Calculated properties

We ran r²SCAN on Mg5Cu2As4 [P-4m2] and found that its V/N is 18.5 Å³ per atom.

When Ta2O2N [P21/m] (no spin) is calculated with r²SCAN, the V/N is 11.8 Å³ per atom.

We ran r²SCAN+rVV10 on CuMgCrTe3 [P63mc] and found that its V/N is 26.6 Å³ per atom.

When Ti2RuO6 [P21/c] is calculated with r²SCAN, the V/N is 10.4 Å³ per atom.